(001)-oriented pyrite-type SiN2 surface, film thickness 11.1 Å by DFT (PBEsol) => absorbed-to-incident intensity ratio I_abs/I_0 at 589 nm (free-standing film) 0.000 %, absorbed-to-incident intensity ratio I_abs/I_0 at 193 nm (free-standing film) 14.05 %
PtS2 [P6_3mc], ultrathin sheet, 1-layer-thick film by HSE06+D3(BJ) => absorbed-to-incident intensity ratio I_abs/I_0 at 589 nm (free-standing film) 0.000 %, absorbed-to-incident intensity ratio I_abs/I_0 at 193 nm (free-standing film) 5.126 %